Computed values

With r2SCAN+rVV10, we obtain for a (001) SrTiO3/SrZrO3 perovskite SL (3 and 1 cation planes in turn, stress-free) (remark: not checked against measurements) an energy relative to 0.75 perovskite SrTiO3 + 0.25 perovskite SrZrO3 of 51.0 meV per formula unit.